Computed values

r2SCAN meta-GGA run on A15 Mo3Si, Ga_Si center, substituted fraction x = 1/8 finished: substitution energy = 0.5 eV